{"formula": "TiVRuSn", "sg": "F-43m", "case": "(110) surface, 6.7 Å film", "xc": "DFT (LDA)", "remark": "doubtful: it includes the strain energy of another functional's geometry", "surface energy [J/m²]": 2.08}
{"formula": "Ti3TaMo8", "sg": "Immm", "case": "(001) slab, slab thickness = 9.5 Å", "xc": "DFT (PBEsol)", "surface energy [J/m²]": 3.90}
{"formula": "ZrTaC2", "sg": "Pmmn", "case": "(010) slab, slab thickness = 6.8 Å", "xc": "optB88-vdW", "remark": "doubtful: it includes the strain energy of another functional's geometry", "surface energy [J/m²]": 1.77}
{"formula": "YPt2Ga", "sg": "P63/mmc", "case": "(11-20) slab, slab thickness = 10.8 Å", "xc": "SevenNet-l3i5 (machine-learned potential)", "surface energy [J/m²]": 1.07}
{"formula": "HfMoSi", "sg": "P-62m", "case": "(10-10) slab, slab thickness = 12.1 Å", "xc": "DFT (r2SCAN)", "surface energy [J/m²]": 2.47}
{"formula": "Ta5W4Al", "sg": "P4/mmm", "case": "(110) slab, slab thickness = 9.2 Å", "xc": "hybrid DFT (HSE06)", "remark": "doubtful: it includes the strain energy of another functional's geometry", "surface energy [J/m²]": 2.94}
{"formula": "Ta4In", "sg": "I4/m", "case": "(001) surface, 6.9 Å film", "xc": "DFT (PBEsol)", "surface energy [J/m²]": 2.52}
{"formula": "Ba2MgF6", "sg": "P-3m1", "case": "(10-10) slab, slab thickness = 5.0 Å", "xc": "SevenNet-0 (machine-learned potential)", "surface energy [J/m²]": 0.65}